* orthorhombic Sc₆SbS₄ [Cmcm, no. 63]: r²SCAN formation energy -1.77 eV per atom
* monoclinic Rb₂MnP₂S₆ [P2₁/c, no. 14]: r2SCAN+rVV10 formation energy -0.95 eV per atom
* orthorhombic LaMgB₃O₇ [Cmme, no. 67]: r²SCAN formation energy -3.02 eV per atom
* trigonal GeAs₄Se₇ [P3̄m1, no. 164]: r2SCAN+rVV10 formation energy -0.11 eV per atom
* tetragonal Y₃Ge₆N₁₁ [P4bm, no. 100]: r²SCAN formation energy -0.67 eV per atom
* tetragonal K₅Na(S₂O₆)₂Cl₂ [P4/mnc, no. 128]: r²SCAN formation energy -1.85 eV per atom
* monoclinic BiCrAsO₆ [C2, no. 5]: r2SCAN+U formation energy -1.67 eV per atom
* monoclinic SrCo(PO₄)₂ [C2/m, no. 12]: r2SCAN+U formation energy -2.34 eV per atom
* orthorhombic LaBSe₃ [Pna2₁, no. 33]: r²SCAN formation energy -1.27 eV per atom
* monoclinic AgGa₅Te₈ [C2, no. 5]: r2SCAN+rVV10 formation energy -0.36 eV per atom
* monoclinic Ba₂SnSe₂S₂ [P2₁/m, no. 11]: r2SCAN+rVV10 formation energy -1.67 eV per atom
* rhombohedral NaZr₂AsTe₂ [R3̄m, no. 166]: r2SCAN+rVV10 formation energy -1.24 eV per atom
* monoclinic AgFe(SO₄)₂ [C2/m, no. 12]: r2SCAN+U formation energy -1.45 eV per atom
* monoclinic Nb₂O₅ [P2₁/m, no. 11]: r2SCAN+rVV10 formation energy -2.86 eV per atom [expt.: Nb2O5 (phase not stated): formation enthalpy -1905.8 kJ/mol]
* Ba3LaInO6 [R-3c]: r²SCAN formation energy -2.82 eV per atom
* trigonal AgRhTeO₆ [P3̄1c, no. 163]: r²SCAN formation energy -0.76 eV per atom
* hexagonal Hf₃Rh₂In₃ [P6̄2m, no. 189]: r²SCAN formation energy -0.64 eV per atom
* monoclinic BiMgO₃ [P2₁/c, no. 14]: r²SCAN formation energy -1.74 eV per atom
* CTAS (Ca₃Al₃TaSi₂O₁₄): r²SCAN formation energy -3.30 eV per atom
* rhombohedral Fe₁₃O₁₄ [R3̄, no. 148]: r2SCAN+U formation energy -1.46 eV per atom
* orthorhombic RaAsF [Cmcm, no. 63]: r2SCAN+rVV10 formation energy -2.53 eV per atom
* RbSmSe2 [R-3m]: r2SCAN+rVV10 formation energy -2.04 eV per atom
* monoclinic Cu(BF₄)F [C2/c, no. 15]: r²SCAN formation energy -2.53 eV per atom
* tetragonal Hg₂Cd₂ZnSe₅ [I4̄m2, no. 119]: r2SCAN+rVV10 formation energy -0.54 eV per atom